DFT results

[LAK on r²SCAN geometries] amorphous In-Ga-Zn oxide (In:Ga:Zn = 3:2:1), O atom (bonded to 2 In, 1 Ga and 1 Zn; 2.73 Å from the defect) at an O vacancy holding one H (charge +1; as H on metal; the missing O was bonded to 2 In and 2 Ga; nearest metals In at 2.0 Å, Ga at 2.3 Å, In at 2.3 Å, Ga at 2.4 Å and In at 2.9 Å) (remark: such values missed their lab check; a learned potential made the glass): quadrupole coupling C_Q of ¹⁷O = -4.13 MHz
[HSE06 on r²SCAN geometries] amorphous In2O3, O atom (bonded to 4 In; 3.27 Å from the defect) at an O vacancy (charge +2; the missing O was bonded to 3 In; nearest metals In at 2.1 Å, In at 2.5 Å, In at 3.3 Å, In at 3.4 Å and In at 3.5 Å) (remark: such values missed their lab check; a learned potential made the glass; includes a lasting rearrangement of the glass; the sign means little, as η is near 1): quadrupole coupling C_Q of ¹⁷O = 3.01 MHz
[LAK on r²SCAN geometries] a-InGaZnO4 (cooling rate 270 K/ps), O atom (bonded to 2 In and 2 Zn; 2.47 Å from the defect) at interstitial H (charge -1; as H on metal; nearest metals Ga at 1.6 Å, Zn at 2.3 Å, Zn at 2.5 Å, In at 3.1 Å and Ga at 3.1 Å) (remark: such values missed their lab check; a learned potential made the glass; usually not the lowest form at this charge): quadrupole coupling C_Q of ¹⁷O = -1.91 MHz
[DFT (r2SCAN)] amorphous In-Ga-Zn oxide (In:Ga:Zn = 5:1:3), O atom (bonded to 2 In and 2 Zn; 2.34 Å from the defect) at interstitial H (charge -1; as H on metal; nearest metals In at 1.8 Å, Zn at 1.9 Å, In at 2.3 Å, Ga at 2.5 Å and Zn at 3.4 Å) (remark: such values missed their lab check; a learned potential made the glass; usually not the lowest form at this charge): quadrupole coupling C_Q of ¹⁷O = 2.56 MHz, field-gradient asymmetry η = 0.45
[LAK on r²SCAN geometries] amorphous mixed oxide of indium, gallium and zinc in the atomic proportions 5:1:6, O atom (bonded to 2 In and 1 Zn; 3.79 Å from the defect) at interstitial H (charge -1; as a hydroxyl; nearest metals Zn at 2.4 Å, Zn at 2.5 Å, In at 2.5 Å, Zn at 2.5 Å and In at 2.9 Å) (remark: such values missed their lab check; a learned potential made the glass; metals trap two of the electrons, and in HSE06 such forms are almost never as stable as charge +1; includes a lasting rearrangement of the glass): quadrupole coupling C_Q of ¹⁷O = 4.06 MHz
[LAK on r²SCAN geometries] amorphous mixed oxide of indium, gallium and zinc in the atomic proportions 1:4:1, O atom (bonded to 3 Ga; 3.67 Å from the defect) at interstitial H (charge -1; as a hydroxyl; nearest metals Ga at 2.4 Å, Ga at 2.4 Å, Ga at 2.4 Å, Ga at 2.5 Å and Ga at 2.8 Å) (remark: such values missed their lab check; a learned potential made the glass; it may ionize in a larger cell; metals trap two of the electrons, and in HSE06 such forms are almost never as stable as charge +1): quadrupole coupling C_Q of ¹⁷O = 5.11 MHz
[DFT (r2SCAN)] amorphous Ga2O3, O atom (bonded to 3 Ga; 2.50 Å from the defect) at interstitial H (charge -1; as H on metal; nearest metals Ga at 1.6 Å, Ga at 2.2 Å, Ga at 2.5 Å, Ga at 2.6 Å and Ga at 3.2 Å) (remark: such values missed their lab check; a learned potential made the glass; usually not the lowest form at this charge; includes a lasting rearrangement of the glass): quadrupole coupling C_Q of ¹⁷O = 5.89 MHz, field-gradient asymmetry η = 0.08
[HSE06 on r²SCAN geometries] amorphous indium gallium oxide with an atomic In:Ga ratio of 1:1, O atom (of a hydroxyl; neighbours In at 2.11 Å (which has 5 O), In at 2.12 Å (6 O); H at 0.989 Å; 0.99 Å from the defect) at interstitial H (charge -1; as a hydroxyl; nearest metals Ga at 2.6 Å, In at 2.6 Å, In at 2.6 Å, In at 2.7 Å and In at 3.2 Å) (remark: such values missed their lab check; a learned potential made the glass; it may ionize in a larger cell; metals trap two of the electrons, and in HSE06 such forms are almost never as stable as charge +1; the sign means little, as η is near 1): quadrupole coupling C_Q of ¹⁷O = 4.34 MHz, field-gradient asymmetry η = 0.95
[HSE06 on r²SCAN geometries] amorphous gallium zinc oxide with an atomic Ga:Zn ratio of 5:1, O atom (bonded to 3 Ga at 1.87 to 1.98 Å), quenched sample no. 1, free of defects (remark: such values missed their lab check; a learned potential made the glass): quadrupole coupling C_Q of ¹⁷O = 3.82 MHz
[LAK on r²SCAN geometries] amorphous mixed oxide of indium, gallium and zinc in the atomic proportions 2:2:1, O atom (bonded to 2 In and 1 Ga at 1.87 to 2.15 Å), quenched sample no. 2, free of defects (remark: such values missed their lab check; a learned potential made the glass): quadrupole coupling C_Q of ¹⁷O = 5.73 MHz
[LAK on r²SCAN geometries] amorphous mixed oxide of indium, gallium and zinc in the atomic proportions 4:1:1, O atom (bonded to 2 In and 2 Zn; 2.26 Å from the defect) at interstitial H (charge -1; as a hydroxyl; nearest metals Ga at 2.5 Å, Zn at 2.7 Å, In at 2.7 Å, Zn at 3.1 Å and In at 3.2 Å) (remark: such values missed their lab check; a learned potential made the glass; it may ionize in a larger cell; metals trap two of the electrons, and in HSE06 such forms are almost never as stable as charge +1): quadrupole coupling C_Q of ¹⁷O = -1.59 MHz
[DFT (r2SCAN)] amorphous mixed oxide of indium, gallium and zinc in the atomic proportions 2:1:2, O atom (bonded to 2 In and 1 Ga; 3.17 Å from the defect) at an O vacancy (charge +2; the missing O was bonded to 1 In and 3 Zn; nearest metals Zn at 1.8 Å, Zn at 2.7 Å, In at 3.1 Å, Zn at 3.5 Å and Ga at 3.6 Å) (remark: such values missed their lab check; a learned potential made the glass; includes a lasting rearrangement of the glass): quadrupole coupling C_Q of ¹⁷O = 4.17 MHz, field-gradient asymmetry η = 0.36
[HSE06 on r²SCAN geometries] amorphous mixed oxide of indium, gallium and zinc in the atomic proportions 1:2:1, O atom (bonded to 1 In and 2 Ga; 2.74 Å from the defect) at an O vacancy holding two H (charge +2; as one H on metal and a hydroxyl; the missing O was bonded to 1 In, 2 Ga and 1 Zn; nearest metals Zn at 1.8 Å, In at 2.0 Å, Ga at 2.4 Å, Ga at 2.8 Å and Ga at 3.2 Å) (remark: such values missed their lab check; a learned potential made the glass; includes a lasting rearrangement of the glass): quadrupole coupling C_Q of ¹⁷O = 5.15 MHz
[LAK on r²SCAN geometries] amorphous indium gallium oxide with an atomic In:Ga ratio of 3:1, O atom (bonded to 1 In and 2 Ga; 3.82 Å from the defect) at interstitial H (charge +1; as a hydroxyl; nearest metals Ga at 2.5 Å, In at 2.7 Å, Ga at 2.9 Å, Ga at 3.2 Å and In at 3.2 Å) (remark: such values missed their lab check; a learned potential made the glass): quadrupole coupling C_Q of ¹⁷O = 5.78 MHz
[HSE06 on r²SCAN geometries] amorphous mixed oxide of indium, gallium and zinc in the atomic proportions 1:3:2, O atom (bonded to 1 In, 1 Ga and 1 Zn; 4.00 Å from the defect) at interstitial H (charge -1; as a hydroxyl; nearest metals Zn at 2.6 Å, Ga at 2.6 Å, Ga at 2.7 Å, In at 3.3 Å and In at 3.3 Å) (remark: such values missed their lab check; a learned potential made the glass; metals trap two of the electrons, and in HSE06 such forms are almost never as stable as charge +1): quadrupole coupling C_Q of ¹⁷O = 4.88 MHz
[DFT (r2SCAN)] amorphous Ga-Zn oxide (Ga:Zn = 2:1), O atom (bonded to 2 Ga and 1 Zn; 3.40 Å from the defect) at an O vacancy holding two H (charge 0; as two H on metals; the missing O was bonded to 3 Ga; nearest metals Ga at 1.9 Å, Ga at 2.0 Å, Ga at 2.4 Å, Ga at 3.3 Å and Ga at 3.4 Å) (remark: such values missed their lab check; a learned potential made the glass): quadrupole coupling C_Q of ¹⁷O = 6.40 MHz, field-gradient asymmetry η = 0.23
[DFT (r2SCAN)] amorphous In-Zn oxide (In:Zn = 1:1), O atom (bonded to 3 In; 3.61 Å from the defect) at an O vacancy (charge +2; the missing O was bonded to 4 In; nearest metals In at 2.3 Å, In at 2.3 Å, In at 2.3 Å, In at 2.5 Å and In at 3.3 Å) (remark: such values missed their lab check; a learned potential made the glass; the structure isn't a minimum in HSE06; includes a lasting rearrangement of the glass): quadrupole coupling C_Q of ¹⁷O = 4.11 MHz, field-gradient asymmetry η = 0.29
[DFT (r2SCAN)] amorphous indium zinc oxide with an atomic In:Zn ratio of 5:1, O atom (bonded to 3 In and 1 Zn; 3.14 Å from the defect) at an O vacancy (charge +2; the missing O was bonded to 4 In and 1 Zn; nearest metals Zn at 2.2 Å, In at 2.5 Å, In at 2.6 Å, In at 2.7 Å and In at 2.8 Å) (remark: such values missed their lab check; a learned potential made the glass): quadrupole coupling C_Q of ¹⁷O = 2.89 MHz, field-gradient asymmetry η = 0.72
[DFT (r2SCAN)] amorphous gallium zinc oxide with an atomic Ga:Zn ratio of 1:5, O atom (bonded to 1 Ga and 3 Zn at 1.88 to 2.02 Å), quenched sample no. 1, free of defects (remark: such values missed their lab check; a learned potential made the glass): quadrupole coupling C_Q of ¹⁷O = 2.95 MHz, field-gradient asymmetry η = 0.04
[DFT (r2SCAN)] amorphous mixed oxide of indium, gallium and zinc in the atomic proportions 10:1:1, O atom (bonded to 2 In and 1 Ga; 2.56 Å from the defect) at an O vacancy holding one H (charge +1; as H on metal; the missing O was bonded to 3 In; nearest metals In at 2.0 Å, In at 2.3 Å, In at 2.4 Å, In at 3.1 Å and In at 3.6 Å) (remark: such values missed their lab check; a learned potential made the glass): quadrupole coupling C_Q of ¹⁷O = 3.71 MHz, field-gradient asymmetry η = 0.49
[DFT (r2SCAN)] amorphous In-Ga-Zn oxide (In:Ga:Zn = 3:1:1), O atom (neighbours Ga at 1.84 Å (which has 3 O), Ga at 2.02 Å (5 O), In at 2.05 Å (5 O); 2.91 Å from the defect) at an O vacancy holding one H (charge -1; as H on metal; the missing O was bonded to 2 In and 1 Ga; nearest metals Ga at 1.9 Å, In at 2.2 Å, In at 2.5 Å, In at 3.5 Å and In at 3.7 Å) (remark: such values missed their lab check; a learned potential made the glass; it may ionize in a larger cell; metals trap two of the electrons, and in HSE06 such forms are almost never as stable as charge +1): quadrupole coupling C_Q of ¹⁷O = 4.90 MHz, field-gradient asymmetry η = 0.32
[DFT (r2SCAN)] amorphous In-Ga-Zn oxide (In:Ga:Zn = 2:1:1), O atom (neighbours Ga at 1.84 Å (which has 4 O), Zn at 1.94 Å (3 O), In at 2.10 Å (6 O); 2.87 Å from the defect) at interstitial H (charge -1; as H on metal; nearest metals Zn at 1.6 Å, Zn at 1.7 Å, In at 2.6 Å, Ga at 2.9 Å and Zn at 3.2 Å) (remark: such values missed their lab check; a learned potential made the glass; usually not the lowest form at this charge; includes a lasting rearrangement of the glass; the sign means little, as η is near 1): quadrupole coupling C_Q of ¹⁷O = 4.26 MHz, field-gradient asymmetry η = 0.94
[LAK on r²SCAN geometries] amorphous mixed oxide of indium, gallium and zinc in the atomic proportions 1:1:2, O atom (bonded to 1 In, 1 Ga and 2 Zn; 3.81 Å from the defect) at an O vacancy (charge +2; the missing O was bonded to 2 In and 2 Zn; nearest metals In at 2.0 Å, Zn at 2.4 Å, In at 2.5 Å, Zn at 3.2 Å and Zn at 3.3 Å) (remark: such values missed their lab check; a learned potential made the glass; includes a lasting rearrangement of the glass): quadrupole coupling C_Q of ¹⁷O = 2.54 MHz
[LAK on r²SCAN geometries] amorphous In-Ga-Zn oxide (In:Ga:Zn = 3:1:2), O atom (bonded to 4 In at 2.13 to 2.39 Å), defect-free, quenched sample 1 (remark: such values missed their lab check; a learned potential made the glass): quadrupole coupling C_Q of ¹⁷O = -2.01 MHz